DFT results

Formula & Symmetry & Functional & Remark & Result \\
\hline
Pb2TiSiO6 & Fm-3m & DFT (r2SCAN) & doubtful & m_e* 1.76 m_0 \\
ordered YIn1.5Al0.5N3 & Cm & PET-MAD-S 1.6 (machine-learned potential) & - & mean atomic volume 13 Å^3/atom \\